Computed values

Compound  Symmetry  System  Functional  Result
CrPd2  Fmmm  -  GGA-PBEsol  electronic DOS in a window of about ±0.4 eV centered on the Fermi energy 0.860 states/eV per atom; VRH shear modulus G 91.07 GPa; polycrystalline Young's modulus (Hill) 234.9 GPa; highest Γ-point phonon frequency of the simulation cell 275.3 1/cm; maximum site-projected spin moment 2.422 μB; Poisson's ratio (Hill) 0.289
strontium calcium ruthenium silicide (SrCaRu2Si2)  P4mm, no. 99  -  HSE  electronic DOS in a window of about ±0.4 eV centered on the Fermi energy 0.258 states/eV per atom; highest Γ-point phonon frequency of the simulation cell 406.4 1/cm
Nb8TeSe3  I4mm, no. 107  -  r2SCAN+D3(BJ)-ATM  electronic DOS in a window of about ±0.4 eV centered on the Fermi energy 0.560 states/eV per atom; enthalpy of mixing ΔH_mix from the P4/nmm end members Nb2Se and Nb2Te 1.580 meV per atom
Ba2Sr2InGa3Al4  I4mm, no. 107  shear strain of +4.5% between the [110] and [001] directions  optB86b-vdW  electronic DOS in a window of about ±0.4 eV centered on the Fermi energy 0.378 states/eV per atom